1. Rh$_{2}$MoO$_{6}$ (P4$_{2}$/mnm): DFT (r2SCAN) highest zone-centre vibrational wavenumber excluding the longitudinal-optical (LO) shift 769 cm⁻¹